{"formula": "CoF12O4S2Sb2", "sg": "P-1", "xc": "r²SCAN+U+rVV10", "percent a-axis strain at 1% volumetric strain": 0.23, "per cent change in b-axis length for a unit-cell volume change of 1 per cent": 0.15, "percentage change in lattice constant c for a volume change of 1%": 0.56}
{"formula": "Mg14ZnNiO16", "sg": "Pmmm", "xc": "r²SCAN+U", "percent a-axis strain at 1% volumetric strain": 0.33, "per cent change in b-axis length for a unit-cell volume change of 1 per cent": 0.33, "percentage change in lattice constant c for a volume change of 1%": 0.34}
{"formula": "O7Sr2V2", "sg": "C2/m", "xc": "DFT (r2SCAN)", "percent a-axis strain at 1% volumetric strain": 0.09, "per cent change in b-axis length for a unit-cell volume change of 1 per cent": 0.61, "percentage change in lattice constant c for a volume change of 1%": 0.36}
{"formula": "AsCuTe", "sg": "Pnma", "xc": "DFT (r2SCAN)", "percent a-axis strain at 1% volumetric strain": 0.29, "per cent change in b-axis length for a unit-cell volume change of 1 per cent": 0.28, "percentage change in lattice constant c for a volume change of 1%": 0.43}
{"formula": "CuSn2Sr", "sg": "Cmcm", "xc": "DFT (r2SCAN)", "percent a-axis strain at 1% volumetric strain": 0.48, "per cent change in b-axis length for a unit-cell volume change of 1 per cent": 0.25, "percentage change in lattice constant c for a volume change of 1%": 0.27}
{"formula": "D023 MnPd3", "sg": "I4/mmm", "xc": "DFT (r2SCAN)", "percent a-axis strain at 1% volumetric strain": 0.32, "percentage change in lattice constant c for a volume change of 1%": 0.36}
{"formula": "cementite-type CCr3", "xc": "DFT (r2SCAN)", "percent a-axis strain at 1% volumetric strain": 0.20, "per cent change in b-axis length for a unit-cell volume change of 1 per cent": 0.23, "percentage change in lattice constant c for a volume change of 1%": 0.57}
{"formula": "Cd2SnGeP4", "sg": "I-4", "xc": "DFT (r2SCAN)", "percent a-axis strain at 1% volumetric strain": 0.33, "percentage change in lattice constant c for a volume change of 1%": 0.34}
{"formula": "C3Lu2N6", "sg": "R-3c", "xc": "DFT (r2SCAN)", "percent a-axis strain at 1% volumetric strain": 0.51, "percentage change in lattice constant c for a volume change of 1%": -0.03}
{"formula": "CaHgO2", "sg": "R-3m", "xc": "DFT (r2SCAN)", "percent a-axis strain at 1% volumetric strain": 0.47, "percentage change in lattice constant c for a volume change of 1%": 0.06}
{"formula": "Al8C3N4", "sg": "R-3m", "xc": "DFT (r2SCAN)", "percent a-axis strain at 1% volumetric strain": 0.34, "percentage change in lattice constant c for a volume change of 1%": 0.33}
{"formula": "CsGaS3", "sg": "P2_1/c", "xc": "r²SCAN+rVV10", "percent a-axis strain at 1% volumetric strain": 0.44, "per cent change in b-axis length for a unit-cell volume change of 1 per cent": 0.29, "percentage change in lattice constant c for a volume change of 1%": 0.26}
{"formula": "AlInP2", "sg": "I-42d", "xc": "DFT (r2SCAN)", "percent a-axis strain at 1% volumetric strain": 0.34, "percentage change in lattice constant c for a volume change of 1%": 0.33}
{"formula": "B", "sg": "Pnnm", "xc": "DFT (r2SCAN)", "percent a-axis strain at 1% volumetric strain": 0.29, "per cent change in b-axis length for a unit-cell volume change of 1 per cent": 0.30, "percentage change in lattice constant c for a volume change of 1%": 0.40}
{"formula": "ErGa2Ni", "sg": "Cmcm", "xc": "DFT (r2SCAN)", "percent a-axis strain at 1% volumetric strain": 0.13, "per cent change in b-axis length for a unit-cell volume change of 1 per cent": 0.48, "percentage change in lattice constant c for a volume change of 1%": 0.39}
{"formula": "Zr5Ge3", "sg": "P63/mcm", "xc": "DFT (r2SCAN)", "percent a-axis strain at 1% volumetric strain": 0.30, "percentage change in lattice constant c for a volume change of 1%": 0.39}
{"formula": "MgN2Ti", "sg": "Pnma", "xc": "DFT (r2SCAN)", "percent a-axis strain at 1% volumetric strain": 0.37, "per cent change in b-axis length for a unit-cell volume change of 1 per cent": 0.30, "percentage change in lattice constant c for a volume change of 1%": 0.33}
{"formula": "SbSc3Te2", "sg": "Immm", "xc": "r²SCAN+rVV10", "percent a-axis strain at 1% volumetric strain": 0.34, "per cent change in b-axis length for a unit-cell volume change of 1 per cent": 0.30, "percentage change in lattice constant c for a volume change of 1%": 0.36}
{"formula": "Cu2ZnSnS4", "sg": "I-42m", "xc": "DFT (r2SCAN)", "percent a-axis strain at 1% volumetric strain": 0.33, "percentage change in lattice constant c for a volume change of 1%": 0.34}
{"formula": "thortveitite (O7Sc2Si2)", "xc": "DFT (r2SCAN)", "percent a-axis strain at 1% volumetric strain": 0.27, "per cent change in b-axis length for a unit-cell volume change of 1 per cent": 0.45, "percentage change in lattice constant c for a volume change of 1%": 0.32}
{"formula": "wolframite-type O4ScTa", "xc": "DFT (r2SCAN)", "percent a-axis strain at 1% volumetric strain": 0.24, "per cent change in b-axis length for a unit-cell volume change of 1 per cent": 0.45, "percentage change in lattice constant c for a volume change of 1%": 0.32}
{"formula": "In2S5Zn2", "sg": "P6_3mc", "xc": "r²SCAN+rVV10", "percent a-axis strain at 1% volumetric strain": 0.29, "percentage change in lattice constant c for a volume change of 1%": 0.42}
{"formula": "B20Na3", "sg": "Cmmm", "xc": "DFT (r2SCAN)", "percent a-axis strain at 1% volumetric strain": 0.29, "per cent change in b-axis length for a unit-cell volume change of 1 per cent": 0.32, "percentage change in lattice constant c for a volume change of 1%": 0.39}
{"formula": "B4CeClH2O8", "sg": "Cc", "xc": "r²SCAN+U", "percent a-axis strain at 1% volumetric strain": 0.25, "per cent change in b-axis length for a unit-cell volume change of 1 per cent": 0.23, "percentage change in lattice constant c for a volume change of 1%": 0.50}
{"formula": "ilmenite NiTiO3", "sg": "R-3", "xc": "r²SCAN+U", "percent a-axis strain at 1% volumetric strain": 0.27, "percentage change in lattice constant c for a volume change of 1%": 0.45}
{"formula": "PdY3", "sg": "Pnma", "xc": "DFT (r2SCAN)", "percent a-axis strain at 1% volumetric strain": 0.29, "per cent change in b-axis length for a unit-cell volume change of 1 per cent": 0.45, "percentage change in lattice constant c for a volume change of 1%": 0.26}
{"formula": "Bi3O7Ru", "sg": "C222_1", "xc": "DFT (r2SCAN)", "percent a-axis strain at 1% volumetric strain": 0.45, "per cent change in b-axis length for a unit-cell volume change of 1 per cent": 0.35, "percentage change in lattice constant c for a volume change of 1%": 0.20}
{"formula": "MoO(PO4)", "sg": "Cc", "xc": "r²SCAN+U", "percent a-axis strain at 1% volumetric strain": 0.02, "per cent change in b-axis length for a unit-cell volume change of 1 per cent": 0.64, "percentage change in lattice constant c for a volume change of 1%": 0.22}
{"formula": "hexagonal antiperovskite Ba3NSb", "xc": "r²SCAN+rVV10", "percent a-axis strain at 1% volumetric strain": 0.35, "percentage change in lattice constant c for a volume change of 1%": 0.29}
{"formula": "Ga2La", "sg": "P6/mmm", "xc": "DFT (r2SCAN)", "percent a-axis strain at 1% volumetric strain": 0.28, "percentage change in lattice constant c for a volume change of 1%": 0.45}
{"formula": "C4NiSc3", "sg": "Immm", "xc": "DFT (r2SCAN)", "percent a-axis strain at 1% volumetric strain": 0.37, "per cent change in b-axis length for a unit-cell volume change of 1 per cent": 0.29, "percentage change in lattice constant c for a volume change of 1%": 0.34}
{"formula": "AsFe2", "sg": "P4/nmm", "xc": "DFT (r2SCAN)", "percent a-axis strain at 1% volumetric strain": 0.39, "percentage change in lattice constant c for a volume change of 1%": 0.22}